First-principles data

| Compound | System | Method | Remark | Initial-state Ga 1s binding-energy shift (relative to its element's mean in the defect-free film) [eV] | Initial-state Ga 1s binding-energy shift (relative to the same atom without the defect) [eV] |
|---|---|---|---|---|---|
| amorphous InGaZnO₄ generated with a cooling rate of 270 K/ps | Ga atom (bonded to 4 O; 3.66 Å from the defect) at interstitial H (charge +1; as a hydroxyl; nearest metals Zn at 2.6 Å, In at 2.6 Å, In at 2.7 Å, Ga at 3.4 Å and Ga at 3.4 Å) | DFT (r2SCAN) | not checked against measurements; a learned potential made the glass; without the cell's charged background, about 0.2 eV higher per unit of positive charge; with the core hole its sign may differ | 0.31 | 0.01 |